* Pt7In3 (space group C2/m): r2SCAN D(E_F) 0.51 per eV per atom
* La6SnBi2Te3 (space group C2/m): r2SCAN+rVV10 D(E_F) 0.38 per eV per atom